Computed values

Crystal  Symmetry  System  Theory  Remark  Result
MoRu  P-6m2  (0001) in-plane biaxial strain of +1.2%  LDA  -  density of states within about 0.2 eV of the Fermi level 0.954 states/eV per atom; mean Fermi velocity 4.896 10⁵ m/s; energy relative to the unstrained cell 7.607 meV/atom; mean in-plane stress, positive in tension 6.998 GPa
Ti2SeTe3  -  2D sheet, with the lattice vectors of Mo2SeTe3  PBE  -  density of states within about 0.2 eV of the Fermi level 0.692 states/eV per atom
LiO  P42/mmc  -  LDA  -  density of states within about 0.2 eV of the Fermi level 0.362 states/eV per atom; mean Fermi velocity 4.693 10⁵ m/s
InAgTe2  P-421m  with the lattice vectors of YAgTe2  PBE  doubtful  density of states within about 0.2 eV of the Fermi level 0.346 states/eV per atom
YNbSe2Te2  P-6m2  at 8 GPa  LDA (VWN)  -  density of states within about 0.2 eV of the Fermi level 0.958 states/eV per atom
SnGeSe4  P-3m1  -  LDA  -  density of states within about 0.2 eV of the Fermi level 0.306 states/eV per atom; shear modulus (Hill average) 19.09 GPa; Young's modulus (Hill average) 49.58 GPa; elastic constant C11 116.3 GPa; elastic constant C12 40.78 GPa; elastic constant C13 27.76 GPa
RhCu  R-3m  -  PBEsol  -  density of states within about 0.2 eV of the Fermi level 1.341 states/eV per atom; mean Fermi velocity 3.388 10⁵ m/s
CoNi2AgAl4  Pmmm  -  PBEsol  -  density of states within about 0.2 eV of the Fermi level 0.459 states/eV per atom; spin polarisation near the Fermi level -12.61 %; largest spin moment on one atom 0.424 μB
Cr3GaO  Pm-3m  -  PBEsol  -  density of states within about 0.2 eV of the Fermi level 0.961 states/eV per atom; shear modulus (Hill average) 121.8 GPa; Young's modulus (Hill average) 313.6 GPa; elastic constant C11 509.5 GPa; elastic constant C12 112.8 GPa; elastic constant C44 86.97 GPa
ScBN2  P-6m2  -  rev-vdW-DF2  -  density of states within about 0.2 eV of the Fermi level 0.457 states/eV per atom; mean Fermi velocity 1.774 10⁵ m/s
gadolinium cuprate (Gd2CuO4)  I4/mmm  -  PW91  doubtful  density of states within about 0.2 eV of the Fermi level 0.105 states/eV per atom; spin polarisation near the Fermi level 9.65 %
NbTi2Si6  C222  -0.75% uniaxial strain along [010]  PBE  -  density of states within about 0.2 eV of the Fermi level 0.308 states/eV per atom; energy relative to the unstrained cell 0.924 meV/atom; uniaxial stress, positive in tension -2.540 GPa